{"formula": "Au₃NbSe₄", "sg": "P4̄3m", "xc": "r2SCAN+rVV10 shifted to the HSE06 gap", "long-wavelength limit of the optical refractive index n∞": 2.88, "high-frequency dielectric constant": 8.32, "refractive index at 589 nm": 3.38, "direct absorption onset at α = 1 μm⁻¹ [eV]": 1.84, "computed absorption threshold measured from the band-gap energy [eV]": 0.51, "direct absorption onset at α = 10 μm⁻¹ [eV]": 2.48}
{"formula": "Pd₂RhGe", "sg": "Fmmm", "xc": "r²SCAN", "product of resistivity and electron mean free path along the least favourable axis [×10⁻¹⁶ Ω m²]": 19.1}
{"formula": "Mo₂Rh₅Pt₅", "sg": "C2/m", "xc": "r²SCAN", "mean Mo Bader volume [Å^3]": 12.1, "mean Rh Bader volume [Å^3]": 14.0, "mean Pt Bader volume [Å^3]": 16.2}
{"formula": "C₁₆H₁₅NO₄S", "sg": "P1̄", "xc": "r2SCAN+rVV10", "mean atoms-in-molecules (AIM) charge on C [e]": 0.19, "mean atoms-in-molecules (AIM) charge on H [e]": 0.13, "mean atoms-in-molecules (AIM) charge on O [e]": -1.23, "mean atoms-in-molecules (AIM) charge on N [e]": -1.36, "mean atoms-in-molecules (AIM) charge on S [e]": 1.28}
{"formula": "HfV₆Ga₆", "sg": "Immm", "xc": "r²SCAN", "Vzz(Hf) [×10²¹ V/m²]": -5.12, "(Vxx − Vyy)/Vzz at the Hf site": 0.66, "magnitude of the Hf quadrupole coupling constant [MHz]": 417, "highest-frequency Hf NQR line [MHz]": 85.2}
{"formula": "Gd₂AlGe₂", "sg": "C2/c", "xc": "r²SCAN", "μ_0M_s [T]": 1.60, "P(EF) [%]": -15}
{"formula": "SrMg₂Pd₂Sn₂", "sg": "R3̄m", "xc": "r²SCAN", "Fermi-level density of states g(EF) in the presence of SOC [per eV per atom]": 0.42}
{"formula": "C₁₂H₈AgN₃O₅", "sg": "P1̄", "xc": "HSE", "computed band gap [eV]": 1.58}
{"formula": "SrGa4Sn2", "sg": "C2/c", "xc": "r²SCAN", "ε′(633 nm)": -11, "Im(ε) at 633 nm": 35}
{"formula": "Ca₂YTaO₆", "sg": "Pc", "xc": "r²SCAN", "C44 [GPa]": 69.3, "C55 [GPa]": 73.7, "C66 [GPa]": 62.5, "C15 [GPa]": -4.4, "C25 [GPa]": -13.9, "C35 [GPa]": 14.8}
{"formula": "BaPdZnSn₂", "sg": "I4̄m2", "xc": "r²SCAN", "Vzz(Ba) [×10²¹ V/m²]": 0.37, "(Vxx − Vyy)/Vzz at the Ba site": 0.00, "magnitude of the Ba quadrupole coupling constant [MHz]": 2.08, "highest-frequency Ba NQR line [MHz]": 1.04, "Vzz(Pd) [×10²¹ V/m²]": -1.14, "(Vxx − Vyy)/Vzz at the Pd site": 0.00}
{"formula": "HfZr₂TiN", "sg": "P4/mmm", "xc": "r²SCAN", "imaginary part of the dielectric constant due to interband transitions at 3 eV": 15, "imaginary part of the dielectric constant due to interband transitions at 5 eV": 7.9}
{"formula": "LaPdScSe₃", "sg": "P2₁/m", "xc": "r²SCAN", "N_5d(EF) of La in states/(eV·La atom)": 0.036, "N_4f(EF) of La in states/(eV·La atom)": 0.008, "N_4d(EF) of Pd in states/(eV·Pd atom)": 0.057, "N_3d(EF) of Sc in states/(eV·Sc atom)": 0.037, "N_4p(EF) of Se in states/(eV·Se atom)": 0.021}
{"formula": "BaAgSeF", "sg": "P4/nmm", "xc": "r²SCAN", "electron density-of-states effective mass [mₑ]": 0.35, "effective density of states in the conduction band at 300 K [per cm³]": 5.2e+18, "energy separation to the next conduction band [eV]": 1.18, "hole effective mass [mₑ]": 0.96, "hole DOS effective mass [mₑ]": 3.0, "NV (300 K) [per cm³]": 1.3e+20}
{"formula": "CaIrInSn", "sg": "Cmc2₁", "xc": "r²SCAN", "unscreened Drude plasma energy [eV]": 4.49, "lowest bare plasma energy over all polarisations [eV]": 3.28, "lowest-energy plasmon [eV]": 13.32, "−ε′/ε″ (633 nm)": 0.01, "solar absorptance of an opaque sample [%]": 45, "VLT (10 nm film) [%]": 34}
{"formula": "Ca₂FeIrO₆ double perovskite", "xc": "r2SCAN+U", "computed minimum direct energy gap [eV]": 0.30}
{"formula": "CuNi₂Ti₃(PO₄)₆", "sg": "P1", "xc": "r2SCAN+U", "magnetic moment [μB/atom]": 0.14}
{"formula": "CsSn3Br7", "sg": "C2/m", "xc": "r2SCAN+rVV10 shifted to the HSE06 gap", "long-wavelength limit of the optical refractive index n∞": 2.36, "high-frequency dielectric constant": 5.58, "refractive index at 589 nm": 2.58, "birefringence Δn at long wavelengths": 0.197, "birefringence at a wavelength of 589 nm": 0.333, "direct absorption onset at α = 1 μm⁻¹ [eV]": 2.69}
{"formula": "Sc₃Zn₂Al₄", "sg": "C2/m", "xc": "r²SCAN", "mean atoms-in-molecules (AIM) charge on Sc [e]": 1.40, "mean atoms-in-molecules (AIM) charge on Zn [e]": -1.58, "mean atoms-in-molecules (AIM) charge on Al [e]": -0.25}
{"formula": "C24H21F2NO3", "sg": "P1", "xc": "r2SCAN+SOC", "spin-orbit-induced spin splitting in the valence band [meV]": 0.00, "spin-orbit-induced spin splitting in the conduction band [meV]": 0.00}
{"formula": "Sr₆Bi₂AsSe", "sg": "P2₁/c", "xc": "r2SCAN+rVV10", "Fermi-level density of states g(EF) in the presence of SOC [per eV per atom]": 0.27}
{"formula": "Mg₂Ag₂Sn", "sg": "P4/mbm", "xc": "r²SCAN", "ε′(633 nm)": -29, "Im(ε) at 633 nm": 17}
{"formula": "La₄SbTe₃", "sg": "I4/mmm", "xc": "r2SCAN+rVV10", "ε′(633 nm)": 4.3, "Im(ε) at 633 nm": 4.5}
{"formula": "Pd₃VTe₈", "sg": "C2/m", "xc": "r2SCAN+rVV10", "N_4d(EF) of Pd in states/(eV·Pd atom)": 0.21, "N_3d(EF) of V in states/(eV·V atom)": 1.41, "N_5s(EF) of Te in states/(eV·Te atom)": 0.022, "N_5p(EF) of Te in states/(eV·Te atom)": 0.41}
{"formula": "SiTe2", "sg": "P21/c", "xc": "r2SCAN+rVV10", "Si 3p electron count per atom (filled states)": 2.5, "Te 5s electron count per atom (filled states)": 1.8, "tellurium 5s band centre (filled states only, valence band top at zero) [eV]": -10.85, "Te 5p electron count per atom (filled states)": 4.2, "tellurium 5p band centre (filled states only, valence band top at zero) [eV]": -2.49}
{"formula": "C14H12MnN2O6", "sg": "P21/c", "xc": "r2SCAN+rVV10 shifted to the HSE06 gap", "computed absorption threshold measured from the band-gap energy [eV]": 0.06, "direct absorption onset at α = 10 μm⁻¹ [eV]": 2.88, "α at 589 nm (direct transitions only) [per μm]": 0.00, "ideal solar cell efficiency for a 0.5 μm thick absorber with direct absorption only [%]": 8.1}
{"formula": "C7H9ClN4O2", "sg": "P-1", "xc": "r2SCAN+rVV10 shifted to the HSE06 gap", "refractive index at 589 nm in a direction 36° from the b axis": 1.54, "refractive index at 589 nm for light polarized at 39° to a": 1.92, "n at 589 nm along the indicatrix axis 32° from the crystallographic c axis": 2.42}
{"formula": "Nb₁₂PdIn₃", "sg": "Pmmm", "xc": "r²SCAN", "imaginary part of the dielectric constant due to interband transitions at 0.5 eV": 146, "imaginary part of the dielectric constant due to interband transitions at 0.75 eV": 69, "imaginary part of the dielectric constant due to interband transitions at 1 eV": 46, "imaginary part of the dielectric constant due to interband transitions at 1.25 eV": 40, "imaginary part of the dielectric constant due to interband transitions at 1.5 eV": 36, "imaginary part of the dielectric constant due to interband transitions at 2 eV": 28}
{"formula": "HfCu₄Zn₄", "sg": "I4/mmm", "xc": "r²SCAN", "mean Hf Bader volume [Å^3]": 13.4, "mean Cu Bader volume [Å^3]": 13.9, "mean Zn Bader volume [Å^3]": 13.6}
{"formula": "BaCuAs₂", "sg": "Fmm2", "xc": "r²SCAN", "shortest As–As distance [Å]": 2.44, "nearest-neighbour Cu–As distance [Å]": 2.44, "nearest-neighbour Ba–As distance [Å]": 3.30}
{"formula": "K₂Y₂NpS₆", "sg": "C2/m", "xc": "r2SCAN+rVV10", "spacing between the uppermost valence band and the next one of like spin [eV]": 0.00}
{"formula": "FrGdZnPo3", "sg": "Cmcm", "xc": "r2SCAN+rVV10", "mean Fr Bader volume [Å^3]": 44.3, "mean Gd Bader volume [Å^3]": 19.4, "mean Zn Bader volume [Å^3]": 18.3, "mean Po Bader volume [Å^3]": 50.6}